First-principles data

r²SCAN predicts that an In atom (bonded to 5 O; to 6 O without the defect; 3.92 Å from the defect) at an O vacancy holding two H (charge +2; as one H on metal and a hydroxyl; the missing O was bonded to 1 In and 2 Ga; nearest metals Ga at 1.8 Å, Ga at 2.0 Å, In at 2.6 Å, In at 3.3 Å and In at 3.3 Å) in amorphous In-Ga-O with In:Ga = 2:1 (remark: such values missed their lab check, which had only other elements; a learned potential made the glass; includes a lasting rearrangement of the glass; the sign means little, as η is near 1) has a quadrupole coupling C_Q of ¹¹⁵In of 95 MHz and a field-gradient asymmetry η of 0.92.